{"formula": "a-InZnO (In:Zn = 2:1)", "case": "Zn atom (bonded to 4 O; 3.70 Å from the defect) at an O vacancy holding one H (charge -1; as H on metal; the missing O was bonded to 4 In; nearest metals In at 1.7 Å, In at 2.4 Å, In at 2.5 Å, In at 2.5 Å and Zn at 2.8 Å)", "xc": "r2SCAN", "remark": "not checked against measurements; a learned potential made the glass; it may ionize in a larger cell; metals trap two of the electrons, and in HSE06 such forms are almost never as stable as charge +1; includes a lasting rearrangement of the glass; without the cell's charged background, about 0.2 eV higher per unit of positive charge; with the core hole its sign may differ", "initial-state chemical shift of the Zn 1s binding energy from its mean in the defect-free film [eV]": -0.43, "initial-state Zn 1s core-level binding energy shift relative to the same atom in the defect-free structure [eV]": 0.04}
{"formula": "hafnium dioxide (HfO2)", "sg": "Pca21", "case": "fluorine on the oxygen site adjacent to fluorine on the oxygen site, charge -1, spin 1/2, on the O site with 3 Hf at a mean 2.10 Å and the O site with 4 Hf at a mean 2.18 Å, about C1 symmetry, nucleus: O with 3 Hf at 2.02 to 2.18 Å, 2.18 Å from the atom with the most spin", "xc": "HSE06", "remark": "this charge is never the stable one; the electron may be partly the host's own", "isotropic ¹⁷O hyperfine constant A_iso [MHz]": -13.2, "axial component of the ¹⁷O hyperfine tensor, (A∥ − A_iso)/2 [MHz]": -3.42, "quadrupolar coupling constant χ of oxygen-17 [MHz]": 1.94, "η_EFG": 0.42, "atomic spin population (Voronoi partitioning) [electrons]": 0.051, "atomic s spin population ρs (PAW sphere) [electrons]": 0.001}
{"formula": "monoclinic β-Ga2O3 (C2/m) with 1.67% of the Ga atoms replaced by B (6.3×10²⁰ cm⁻³)", "case": "periodic array of neutral dopants, site beside 4 O, at the undoped r2SCAN lattice, site symmetry m, no spin-orbit coupling", "xc": "r2SCAN", "remark": "not checked against measurements; another form is close in energy, and other methods may prefer it; other states lie between the host-like edges", "calculated E_LUMO − E_HOMO of the doped cell over the sampled k-points [eV]": 2.842}
{"formula": "w-aluminium nitride", "case": "germanium on the aluminum site adjacent to titanium on the aluminum site, in its lowest form at each charge", "xc": "HSE06", "remark": "the pair may not be bound; its two charges lie on unlike sites or axes; not checked against measurements", "CTL (+2/+1) referenced to the valence band edge, cell volume changed hydrostatically by -1.5% [eV]": 2.923, "CTL (+2/+1) referenced to the valence band edge, cell volume changed hydrostatically by +1.5% [eV]": 2.865, "thermodynamic transition level ε(+2/+1) relative to the valence band maximum under -2% biaxial strain in the (001) plane [eV]": 3.140, "thermodynamic transition level ε(+2/+1) relative to the valence band maximum under +2% biaxial strain in the (001) plane [eV]": 2.641, "CTL (+2/+1) from the valence band edge at -1% strain, [100] uniaxial loading, most favourable orientation [eV]": 2.941, "CTL (+2/+1) from the valence band edge at +1% strain, [100] uniaxial loading, most favourable orientation [eV]": 2.841}
{"formula": "one Pb atom on free-standing monolayer 1H-WS2 with two neighbouring S vacancies in the upper face", "case": "where it lands from above", "xc": "r2SCAN+rVV10", "Bader charge on the Pb atom [e]": 0.52, "Hirshfeld spin moment of Pb [μ_B]": 0.33, "total magnetic moment [μ_B]": 2, "shortest Pb-W distance [Å]": 3.03}
{"formula": "interstitial H near the interface of SiO2 on the polar faces of 4H-SiC (model 3)", "case": "4.7 Å into the 4H-SiC from interface 2, the C face, (000-1), of 4H-SiC against SiO2, bonded to 1 C at charge +1, bonded to 3 Si at charge -1", "xc": "HSE06", "remark": "one site in one model; this method missed its lab check", "isotropic 1H hyperfine splitting constant of the atom bearing the most spin density, in the 0 charge state [MHz]": 1059.0}
{"formula": "freestanding (-111)-oriented monoclinic ZrO2 (P21/c) thin film with a thickness of 6 cation layers", "case": "bare, doped with 1 Ba for Zr and 1 O vacancy per 44 Å² cell, dopants in the middle layers", "xc": "r2SCAN+rVV10", "remark": "not checked against measurements; the k-mesh can miss a band edge", "ionization energy of the surface with the higher vacuum level [eV]": 6.87, "depth of the valence band maximum below the lower of the two surface vacuum levels [eV]": 6.62, "EEA on the high-vacuum-level side of the film [eV]": 3.16, "E_vac − E_CBM on the side where the vacuum level is lower [eV]": 2.91, "calculated band gap Eg (counting any surface states) [eV]": 3.7}
{"formula": "bixbyite In2O3(111) ALD starting surface with 3.4 bridging hydroxyls (OH) per nm²", "case": "reaction O-InMe2* + O3 → O-InMe(OOOMe)* (oxidant's insertion; following O-H* + InMe3 → O-InMe2* + CH4; the grafted In is bonded to one O and one OH of the surface), 1.78 nm² cell", "xc": "HSE06-D3(BJ)//r2SCAN+rVV10", "remark": "not checked against measurements; a barrierless path may exist; one determinant describes ozone poorly; the saddle may be that of another motion", "apparent barrier referenced to separated reactants [eV]": -0.54, "reverse barrier relative to an intermediate state [eV]": 2.48}